When t-PbZr0.5Ti0.5O3(001) (space group P4mm) between Ir-terminated IrAl(001) electrodes in short circuit (16 cation planes thick, ending in (Zr,Ti)O2 below and PbO above, ordered alloy, CsCl-type IrAl strained to fit the film, abrupt single-domain model, polarized toward the top interface) is calculated with r2SCAN+rVV10 (remark: not checked against measurements), the bulk value of the average out-of-plane cation–anion polar shift is 0.42 Å.
When N on O's site next to Y on Ti's site in anatase TiO2 (I41/amd) (in its lowest form at each charge) is calculated with DD-r2SCAN (remark: not checked against measurements), the ΔV_rel (q = +1, E_F = E_V) is 21.3 Å^3 and the relaxation volume ΔV_rel of the +1 charge state, Fermi energy at the conduction band edge is 21.1 Å^3.
When a C(O)-K(i) pair in low quartz (SiO2) (charge 0, spin 1/2, about C1 symmetry, nucleus: K with 8 O at 2.48 to 3.01 Å, part of the defect, 4.96 Å from the atom with the most spin) is calculated with HSE06 (remark: the isotropic part lacks core polarization), the ³⁹K hyperfine tensor eigenvalue smallest in magnitude is 0.01 MHz, the intermediate-magnitude principal value of the ³⁹K hyperfine tensor is -0.07 MHz and the potassium-39 hyperfine principal value, largest by magnitude is -0.07 MHz.
When an ordered monolayer of the phosphonic acid C4H11O3P (R-PO(OH)2 → RPO3H* + ½ H2, R = butyl) on bare NiAl(110) (4.33 molecules per nm², 1 per cell) is calculated with rev-vdW-DF2 (remark: not checked against measurements), the per-molecule reaction energy ΔE_r (from the uncoated surface and gaseous reactant, ΔE_r < 0 favorable) is -2.60 eV, the area-normalized reaction energy with respect to the uncoated substrate and the vapor (negative values favorable) is -11.3 eV/nm² and the surface work function prior to functionalisation is 4.97 eV.
When [Sn(C2H8N2)(C2H9N2)(OH)]²⁺(aq) (distorted seesaw, singlet, ligand bound by 3 amine N, protonated at amine N; ligand, in any protonation state: ethylenediamine) is calculated with B3LYP-D4/C-PCM with no outer waters, the O–H distance for the bond involving the most positive hydrogen atom is 0.969 Å, the zero-point energy is 668.1 kJ/mol and the ligancy of Sn is 4.
When the gas-phase ion-pair formation e⁻ + YCl2(NEt2) → YCl(NEt2)⁺ (rearranged) + Cl⁻ + e⁻ is calculated with r2SCAN-D4//ωB97X-D3(BJ) (remark: not checked against measurements), the thermochemical reaction threshold ΔE(0 K) is 7.24 eV.
When an O atom (bonded to 1 Ga and 3 Zn; to 1 Ga and 2 Zn without the defect; 2.94 Å from the defect) at an O vacancy (charge 0; the missing O was bonded to 1 Ga and 3 Zn; nearest metals Ga at 1.4 Å, Zn at 1.7 Å, Zn at 2.0 Å, Zn at 2.3 Å and Zn at 3.4 Å) in amorphous Ga-Zn oxide (Ga:Zn = 1:5) is calculated with r2SCAN (remark: such values missed their lab check; a learned potential made the glass), the C_Q (e²qQ/h) of ¹⁷O is 3.71 MHz and the EFG asymmetry parameter η is 0.60.
We ran r2SCAN on an O atom (of a hydroxyl; neighbours Zn at 2.01 Å (which has 4 O), Zn at 2.11 Å (4 O), In at 2.21 Å (6 O); H at 0.975 Å; 0.98 Å from the defect) at interstitial H (charge -1; as a hydroxyl; nearest metals In at 2.4 Å, Zn at 2.5 Å, Zn at 2.5 Å, In at 2.6 Å and Zn at 3.4 Å) in amorphous oxide of In and Zn in the atomic ratio 1:2 (remark: such values missed their lab check; a learned potential made the glass; it may ionize in a larger cell; metals trap two of the electrons, and in HSE06 such forms are almost never as stable as charge +1) and found that its C_Q (e²qQ/h) of ¹⁷O is -5.78 MHz and its EFG asymmetry parameter η is 0.23.
We ran r2SCAN on nickel on the silicon sublattice at the Si-core Lomer dislocation in cubic SiC (F-43m) (Burgers vector 1/2⟨110⟩, line along ⟨110⟩, glide plane (001), core structure: 5/7 ring, one defect per 12.3 Å of line) (remark: this method missed its lab check in Si; the crystal between the cell's cores is strongly sheared) and found that its segregation energy from the bulk (charge state -1) to the dislocation core (charge state 0), Fermi level at mid-gap, sign chosen so that positive means attraction is 1.09 eV, its dislocation binding energy of the defect with charge +1, positive if attractive is 1.43 eV, its dislocation binding energy of the defect with charge 0, positive if attractive is 1.09 eV and its dislocation binding energy of the defect with charge -1, positive if attractive is 0.84 eV.
We ran PBEsol on HSE06 geometries on an Au(Si)-Mn(i) pair in diamond cubic Si (Fd-3m) (charge -1, spin 5/2, about C3v symmetry, nucleus: Si with 3 Si at 2.32 Å and 1 Au at 2.33 Å, 4.84 Å from the atom with the most spin) (remark: not a gapped ground state in this method; sensitive to the k-mesh; the isotropic part lacks core polarization) and found that its ²⁹Si isotropic hyperfine coupling constant is 2.37 MHz and its axial spin-dipolar term b of the ²⁹Si A-tensor (A∥ = a_iso + 2b) is -0.45 MHz.
We ran r2SCAN on Er(Li) in ferroelectric NbLiO3 and found that its unpaired electron count excluding 4f shells at charge +2 is 0.0 and its unpaired electron count excluding 4f shells at charge +1 is 1.
When Zn_4/GaAs(110) (clean surface) (lowest-lying isomer found, unreacted with the support) is calculated with rev-vdW-DF2 (remark: the same calculation in r2SCAN+rVV10 missed its lab check; may include a change of the surface itself; a cluster changed between flat and heaped in this method; the flat form isn't level), the per-atom dissociation energy of the supported cluster into isolated adatoms is 0.00 eV, the adatom detachment energy (one atom, final state an isolated adatom) is -0.03 eV, the formation energy per atom with respect to bulk metal is 0.43 eV, the E_b = (E_slab + n E_atom − E_cluster/slab)/n is 0.68 eV and the energy cost of dividing into two surface-bound clusters with 2 and 2 atoms is 0.20 eV.
When a Zn atom (neighbours O at 1.93, 2.00 and 2.01 Å; H at 1.64 Å; nearest metal Zn at 2.93 Å; 1.64 Å from the defect) at an O vacancy holding one H (charge +1; as H on metal; the missing O was bonded to 4 Zn; nearest metals Zn at 1.8 Å, Zn at 2.1 Å, Zn at 2.7 Å, Zn at 2.8 Å and Ga at 3.5 Å) in amorphous In-Ga-Zn-O (In:Ga:Zn = 1:3:6) is calculated with r2SCAN (remark: not checked against measurements; a learned potential made the glass; without the cell's charged background, about 0.2 eV higher per unit of positive charge; with the core hole its sign may differ), the initial-state Zn 1s core-level binding energy shift relative to the Zn average in the defect-free film is 0.61 eV and the initial-state chemical shift of the Zn 1s XPS binding energy from the same atom's defect-free value is 0.78 eV.
When Re(Ir) in tetragonal IrO2 (P42/mnm) (Δμ_i ≤ 0 and vacancy E_f ≥ 0 as the only bounds on the rich limits, no limits from other compounds) is calculated with r2SCAN (remark: not checked against measurements), the defect formation energy of dissolved Re, Ir-rich chemical potentials, bulk Re reference is -1.98 eV and the defect formation energy of dissolved Re, O-rich chemical potentials, bulk Re reference is -4.83 eV.
When gaseous Mn(CF3)(CO)4 (name: tetracarbonyl(trifluoromethyl)manganese) is calculated with ωB97M-V//ωB97X-D3(BJ) (remark: not checked against measurements; far from the other functionals), the vertical electron affinity (VEA) is 1.46 eV and the adiabatic electron affinity E_ea is 2.30 eV.
When a short-circuited RuO2(100)/Hf0.5Zr0.5O2(001)/RuO2(100) capacitor with a polar Pca2_1 film and O-terminated electrodes (8 cation planes thick, ordered alloy, rutile RuO2 strained to fit the film, abrupt single-domain model, polarization counted from cubic fluorite, with 1/2 O removed for each outermost cation at its top interface, polarized toward the top interface, polarity named as it started, at the interface that the polarization points toward) is calculated with r2SCAN+rVV10 (remark: not checked against measurements; the film didn't stay uniform, so its phase and any polarization are only the starting ones; the relaxation didn't fully converge; an electrode reconstructed; the film reconstructed here), the interplanar distance from the film's interfacial cation layer to the nearest electrode plane is 1.30 Å, the electrode rumpling (first atomic layer) is 0.50 Å, the QTAIM charge per unit area on the closer half of the electrode is -4.60 e/nm², the avg. Bader charge, outermost film O is -1.18 e and the largest outward offset of the film's O from its terminal cation layer is 1.18 Å.
When Ag(i) diffusion in orthorhombic Ni2Si (Pnma) (b is the shortest and c the longest lattice vector) is calculated with r2SCAN, the net atomic charge of Ag from Bader analysis, lowest-energy state is -0.07 e, the μ(Ag) in the lowest-energy state is 0 Bohr magnetons, the defect relaxation volume in the ground state is 25.4 Å^3, the closest Ag-Si contact in the lowest-energy structure is 2.49 Å and the closest Ag-Ni contact in the lowest-energy structure is 2.64 Å.
We ran LAK with a full core hole on r2SCAN geometries on an O atom (neighbours Ga at 1.81 Å (which has 4 O), In at 2.05 Å (6 O), In at 2.08 Å (6 O); 3.52 Å from the defect) at an O vacancy (charge +2; the missing O was bonded to 2 In and 1 Ga; nearest metals Ga at 1.9 Å, In at 2.5 Å, In at 2.8 Å, In at 3.2 Å and In at 3.6 Å) in amorphous In-Ga oxide (In:Ga = 2:1) (remark: such values missed their lab check; a learned potential made the glass; includes a lasting rearrangement of the glass) and found that its shift in the O K-edge absorption threshold with respect to the same atom without the defect is -0.34 eV and its O K-edge NEXAFS centroid shift referenced to the same atom without the defect is 0.37 eV.
We ran HSE06 ΔSCF on r2SCAN+rVV10 geometries on a surface Zr atom (bonded to 6 O, and to I of the adsorbate; 1.4 Å below the adsorbate-free surface's top heavy atom; one of 4 alike) beside reacted TiI4 (split into I3Ti (on O and Zr) and I (on Zr)) on clean (-111) face of ZrO2 in the monoclinic phase (adsorbed at an areal density of 0.75/nm²) (remark: its lab check passed, but had no case like this; other products may be lower; less sure for a transition metal in a compound) and found that its ΔBE(Zr 3d5/2) vs. the substrate peak is 0.06 eV.
When a free-standing rock-salt (Fm-3m) MgO(100) slab with 7 cation layers (p(3×3), clean surfaces, 1 Zn on Mg sites per 79 Å², dopants in the central layers) is calculated with r2SCAN on r2SCAN+rVV10 geometries (remark: not checked against measurements), the solution energy (taking up wurtzite ZnO and giving off rock-salt MgO) is 0.183 eV per Zn and the absolute value of the change in the vacuum potential jump on dopant incorporation is 0.00 eV.
When Pd impurity in orthorhombic TiSi2 (Cmcm) (Δμ_i ≤ 0 and vacancy E_f ≥ 0 as the only bounds on the rich limits, no limits from other compounds) is calculated with optB86b-vdW on r2SCAN geometries (remark: the same calculation in r2SCAN missed its lab check), the equilibrium E_a for Ti-vacancy-assisted diffusion from the ground-state site, Ti-rich is 10.56 eV, the equilibrium activation energy for diffusion by the Si vacancy mechanism, relative to its most stable site (Ti-rich limit) is 1.27 eV, the equilibrium activation energy for diffusion by the Ti vacancy mechanism, relative to its most stable site (Si-rich limit) is 6.32 eV and the equilibrium E_a for Si-vacancy-assisted diffusion from the ground-state site, Si-rich is 2.12 eV.
We ran r2SCAN on B at a vacancy trap on the Al sublattice of cubic AlSc (Pm-3m) (B adjacent to 8 Sc and 6 Al) (remark: not checked against measurements) and found that its binding energy E_b between the vacancy and the B interstitial (zero-point vibrations omitted, positive if binding is favourable) is 0.67 eV and its ZPE-corrected binding energy of interstitial boron to the vacancy (positive for attraction) is 0.74 eV.
We ran r2SCAN ΔSCF on an N atom (bonded to 4 Ti at 1.95 to 2.04 Å; 2.8 Å from the defect's centre; in the electrode's outer plane) at interstitial O (1.8 Å into the amorphous Ta2O5 from the electrode's outer plane) in a stack of a-Ta2O5 between two TiN(001) contacts (5.2 extra O/nm²) (remark: atoms' shifts narrowly missed their lab check; one small model of the interface; includes a wider rearrangement of the stack; atoms move off their sites) and found that its N 1s XPS peak position in binding energy (E_F = 0, calibrated to one measured peak) is 395.88 eV and its N 1s core-level shift relative to the mean binding energy inside the defect-free electrode is -1.38 eV.
When the aqueous cleavage of the Sn-O bond of Sn(CH3)(OH)2-OSn(OH)2CH3 (a cluster model of a tin-oxo resist) by Cl⁻ (with 3 extra explicit water molecules and 1 M etchant, route where the new group first attaches to the metal) is calculated with B3LYP-D4/C-PCM (remark: this method missed its lab check; the metal has fewer neighbors than in many solids, so may react far more easily than its film; the metal may hold too few waters; ωB97M-V's barriers on metals are below measured ones; forms with a further bridge, which can be much lower, were left out), the free energy rise between the two structures that determine the ωB97M-V barrier (25 °C) is 33.8 kJ/mol.